[r2SCAN ΔSCF] Ga-Zn-O in the amorphous phase (Ga:Zn at. ratio 1:2), Ga atom (neighbours O at 1.82, 1.84 and 1.86 Å; H at 1.68 Å; nearest metal Zn at 2.77 Å; 1.68 Å from the defect) at an O vacancy with one H 4.0 Å away (charge -1; as H on metal; the missing O was bonded to 1 Ga and 2 Zn; the metals nearest to the vacant site are Zn at 1.4 Å, Zn at 1.7 Å, Ga at 2.1 Å, Ga at 3.1 Å and Zn at 3.2 Å) (remark: not checked against measurements; a learned potential made the glass; metals trap two of the electrons, and in HSE06 such forms are almost never as stable as charge +1; without the cell's charged background, about 0.2 eV higher per unit of positive charge): Ga 2p core-level binding energy shift relative to the Ga average in the defect-free film = 0.06 eV
[LAK ΔSCF on r2SCAN geometries] Ga-Zn-O in the amorphous phase (Ga:Zn at. ratio 1:5), Ga atom (neighbours O at 1.82, 1.84, 1.86 and 1.87 Å; nearest metal Zn at 2.87 Å), melt-quench model no. 7, without defects (remark: not checked against measurements; a learned potential made the glass): Ga 2p core-level binding energy shift relative to the Ga average in the defect-free film = 0.16 eV
[HSE06 ΔSCF on r2SCAN geometries] amorphous Ga2O3, Ga atom (neighbours O at 1.82, 1.83 and 1.94 Å; H at 1.55 Å; nearest metal Ga at 2.84 Å; 1.55 Å from the defect) at an O vacancy holding two H (charge 0; as two H on metals; the missing O was bonded to 3 Ga; nearest metals Ga at 1.7 Å, Ga at 2.1 Å, Ga at 2.9 Å, Ga at 3.2 Å and Ga at 3.5 Å) (remark: not checked against measurements; a learned potential made the glass): Ga 2p core-level binding energy shift relative to the Ga average in the defect-free film = -0.85 eV
[HSE06 ΔSCF on r2SCAN geometries] amorphous In-Ga-Zn-O (In:Ga:Zn = 10:1:1), Ga atom (neighbours O at 1.83, 1.85 and 1.87 Å; H at 1.63 Å; nearest metal Ga at 2.98 Å; 1.63 Å from the defect) at an O vacancy holding one H (charge +1; as H on metal; the missing O was bonded to 2 Ga and 1 Zn; nearest metals Ga at 1.8 Å, Zn at 1.9 Å, Ga at 2.8 Å, Ga at 3.2 Å and In at 3.5 Å) (remark: not checked against measurements; a learned potential made the glass; without the cell's charged background, about 0.2 eV higher per unit of positive charge): Ga 2p core-level binding energy shift relative to the Ga average in the defect-free film = -0.02 eV
[r2SCAN ΔSCF on HSE06 geometries] Al2O3 on Al0.25Ga0.75N(0001), Ga atom (bonded to 3 N at 1.99 to 2.12 Å and 1 Al at 2.76 Å; 1.8 Å from the defect's centre; 3.3 Å into the Al0.25Ga0.75N from the interface at the Ga face (0001) of Al0.25Ga0.75N) at an N vacancy (charge -1; 4.0 Å into the Al0.25Ga0.75N from the interface at the Ga face (0001) of Al0.25Ga0.75N) in a stack (remark: atoms' shifts narrowly missed their lab check; one small model of the interface; the glass has partly ordered): ΔEB(Ga 2p) relative to the same atom in the defect-free system = -1.14 eV
[r2SCAN ΔSCF] amorphous In-Ga-Zn-O (In:Ga:Zn = 1:2:1), Ga atom (neighbours O at 1.84, 1.86, 1.97 and 2.06 Å; H at 1.66 Å; nearest metal In at 3.20 Å; 1.66 Å from the defect) at an O vacancy with one H 3.9 Å away (charge -1; as H on metal; the missing O was bonded to 1 In, 2 Ga and 1 Zn; the metals nearest to the vacant site are Ga at 1.8 Å, In at 2.0 Å, In at 2.2 Å, Zn at 2.5 Å and In at 3.2 Å) (remark: not checked against measurements; a learned potential made the glass; the structure isn't a minimum in HSE06; metals trap two of the electrons, and in HSE06 such forms are almost never as stable as charge +1; without the cell's charged background, about 0.2 eV higher per unit of positive charge): Ga 2p core-level binding energy shift relative to the Ga average in the defect-free film = -0.37 eV
[HSE06 ΔSCF on r2SCAN geometries] Ga-Zn-O in the amorphous phase (Ga:Zn at. ratio 5:1), Ga atom (with a share of the trapped electrons; neighbours O at 1.87, 1.97 and 2.02 Å; nearest metal Ga at 2.54 Å; 1.38 Å from the defect) at an O vacancy holding one H (charge -1; as H on metal; the missing O was bonded to 2 Ga and 1 Zn; nearest metals Ga at 1.4 Å, Ga at 1.8 Å, Zn at 2.8 Å, Ga at 3.2 Å and Ga at 3.3 Å) (remark: not checked against measurements; a learned potential made the glass; metals trap two of the electrons; without the cell's charged background, about 0.2 eV higher per unit of positive charge): Ga 2p core-level binding energy shift relative to the Ga average in the defect-free film = -0.22 eV
[LAK ΔSCF on r2SCAN geometries] In-Ga-O in the amorphous phase (In:Ga at. ratio 1:2), Ga atom (neighbours O at 1.80, 1.85 and 1.90 Å; H at 1.66 Å; nearest metal Ga at 3.07 Å; 1.66 Å from the defect) at an O vacancy holding one H (charge +1; as H on metal; the missing O was bonded to 1 In and 2 Ga; nearest metals Ga at 1.7 Å, In at 2.2 Å, Ga at 2.4 Å, In at 3.2 Å and Ga at 3.6 Å) (remark: not checked against measurements; a learned potential made the glass; without the cell's charged background, about 0.2 eV higher per unit of positive charge): Ga 2p core-level binding energy shift relative to the Ga average in the defect-free film = 0.39 eV
[LAK ΔSCF on r2SCAN geometries] Ga-Zn-O in the amorphous phase (Ga:Zn at. ratio 2:1), Ga atom (with a share of the trapped electrons; neighbours O at 1.87, 1.97 and 1.98 Å; nearest metal Zn at 2.60 Å; 1.54 Å from the defect) at an O vacancy with one H 2.0 Å away (charge -1; as H on metal; the missing O was bonded to 2 Ga and 2 Zn; the metals nearest to the vacant site are Ga at 1.5 Å, Zn at 1.6 Å, Ga at 2.0 Å, Zn at 2.7 Å and Zn at 2.8 Å) (remark: not checked against measurements; a learned potential made the glass; metals trap two of the electrons; without the cell's charged background, about 0.2 eV higher per unit of positive charge): Ga 2p core-level binding energy shift relative to the Ga average in the defect-free film = -0.91 eV
[HSE06 ΔSCF on r2SCAN geometries] In-Ga-O in the amorphous phase (In:Ga at. ratio 1:5), Ga atom (with a share of the trapped electrons; neighbours O at 1.89, 1.94 and 1.96 Å; nearest metal Ga at 2.55 Å; 1.41 Å from the defect) at an O vacancy (charge 0; the missing O was bonded to 3 Ga; nearest metals Ga at 1.4 Å, Ga at 1.7 Å, Ga at 2.8 Å, Ga at 3.1 Å and Ga at 3.3 Å) (remark: not checked against measurements; a learned potential made the glass; includes a lasting rearrangement of the glass): Ga 2p core-level binding energy shift relative to the Ga average in the defect-free film = -0.97 eV
[HSE06 ΔSCF] bilayer of a-HfO2 on top of a-InGaZnO4, Ga atom (bonded to 4 O at 1.80 to 1.90 Å; 2.4 Å from the defect's centre; 6.8 Å into the amorphous InGaZnO4 from the interface) at an O vacancy with added 2 H (charge +4; 5.5 Å into the amorphous InGaZnO4 from the interface) in a stack (remark: atoms' shifts narrowly missed their lab check; one small model of the interface; includes a wider rearrangement of the stack; atoms move off their sites; the passivant doesn't stay bonded at the defect): Ga 2p chemical shift from the average binding energy in the bulk-like region of the amorphous InGaZnO4 in the absence of the defect = 0.89 eV
[r2SCAN ΔSCF] In-Ga-O in the amorphous phase (In:Ga at. ratio 1:1), Ga atom (neighbours O at 1.85, 1.85 and 1.92 Å; H at 1.54 Å; nearest metal In at 3.04 Å; 1.54 Å from the defect) at interstitial H (charge -1; as H on metal; nearest metals Ga at 1.5 Å, Ga at 2.6 Å, Ga at 2.9 Å, In at 2.9 Å and Ga at 3.0 Å) (remark: not checked against measurements; a learned potential made the glass; usually not the lowest form at this charge; includes a lasting rearrangement of the glass; without the cell's charged background, about 0.2 eV higher per unit of positive charge): Ga 2p core-level binding energy shift relative to the Ga average in the defect-free film = -0.41 eV
[HSE06 ΔSCF on r2SCAN geometries] GaAs, As_Ga–As_Ga, charge +2, atom: Ga with 4 As at 2.42 to 2.50 Å, 4.1 Å from the defect (remark: such values missed their lab check, which had only other elements; one k-point can split like atoms by about 0.3 eV): Ga 2p core-level shift relative to the perfect crystal = 0.64 eV
[HSE06 ΔSCF on r2SCAN geometries] amorphous In-Ga-Zn-O (In:Ga:Zn = 2:3:1), Ga atom (neighbours O at 1.82, 1.85, 1.88 and 1.89 Å; nearest metal Ga at 2.79 Å), melt-quench model no. 7, without defects (remark: not checked against measurements; a learned potential made the glass): Ga 2p core-level binding energy shift relative to the Ga average in the defect-free film = -0.47 eV
[HSE06 ΔSCF on r2SCAN geometries] amorphous In-Ga-Zn oxide (In:Ga:Zn = 3:1:1), Ga atom (neighbours O at 1.86, 1.88, 1.95, 1.97 and 2.12 Å; nearest metal In at 2.97 Å; 2.2 Å from the defect) at an O vacancy (charge +2; the missing O was bonded to 1 In and 2 Ga; nearest metals Ga at 2.1 Å, Ga at 2.2 Å, In at 2.8 Å, In at 3.4 Å and In at 3.5 Å) (remark: not checked against measurements; a learned potential made the glass; without the cell's charged background, about 0.2 eV higher per unit of positive charge): Ga 2p core-level binding energy shift relative to the Ga average in the defect-free film = 0.10 eV
[r2SCAN ΔSCF] amorphous In-Ga-Zn-O (In:Ga:Zn = 2:1:3), Ga atom (neighbours O at 1.81, 1.82, 1.83 and 2.00 Å; nearest metal In at 2.96 Å; 2.51 Å from the defect) at interstitial H (charge +1; as a hydroxyl; nearest metals Zn at 2.3 Å, Ga at 2.5 Å, Ga at 2.6 Å, In at 2.6 Å and In at 2.9 Å) (remark: not checked against measurements; a learned potential made the glass; without the cell's charged background, about 0.2 eV higher per unit of positive charge): Ga 2p core-level binding energy shift relative to the Ga average in the defect-free film = -0.16 eV
[PBEsol ΔSCF on HSE06 geometries] amorphous Al2O3 on amorphous InGa3Zn2O8, Ga atom (bonded to 4 O at 1.85 to 1.93 Å; 2.3 Å from the defect's centre; 1.1 Å into the amorphous InGa3Zn2O8 from the interface) at an O vacancy with added 2 H (charge +4; 0.4 Å into the amorphous Al2O3 from the interface) in a stack (remark: atoms' shifts narrowly missed their lab check; one small model of the interface; includes a wider rearrangement of the stack; an unsure alignment; the passivant doesn't stay bonded at the defect): ΔEB(Ga 2p) relative to the same atom in the defect-free system = 0.61 eV, initial-state contribution to the Ga 2p core-level shift relative to the same atom without the defect = 0.68 eV, final-state component of the Ga 2p CLS vs. the same atom in the defect-free cell = -0.07 eV